## amorphous In-Ga mixed oxide with a molar In-to-Ga ratio of 1:1, In atom (neighbours O at 2.11, 2.14, 2.29, 2.31 and 2.35 Å; H at 1.80 Å; nearest metal Ga at 3.19 Å; 1.8 Å from the defect) at two interstitial H from a split H2 (charge 0; as one H on metal and a hydroxyl; the metals nearest to either H are In at 1.8 Å, Ga at 2.3 Å, In at 2.7 Å, In at 2.7 Å and In at 2.8 Å)
DFT (r2SCAN) results
remark: not checked against measurements; a learned potential made the glass; with the core hole its sign may differ
initial-state In 1s binding energy relative to the average for indium in the defect-free film: -0.15 eV
initial-state contribution to the In 1s binding energy shift, referenced to the same atom with no defect present: -0.52 eV